DFT results

## (001) tetragonal barium peroxide surface (I4/mmm), 13.5 Å thick film
DFT (r2SCAN) results
EA: 1.8 eV

## MoWO$_{6}$ (Pmc2$_{1}$), 2D sheet, number of layers: 2
HSE06@PBE results
remark: doubtful
EA: 7.7 eV